First-principles data

formula	symmetry	system	theory	remark	result
AgBa₂	I4/mcm	cell parameters taken from Ca₂Ag	PET-OMat-S (machine-learned potential)	without LO-TO splitting	top zone-centre optical mode 137 cm⁻¹
SnMnF₆	P1̄	cell parameters taken from CuSnF₆	DFT (PBEsol)	-	min. optical phonon freq. at Γ (imag. as negative) 115.9 cm⁻¹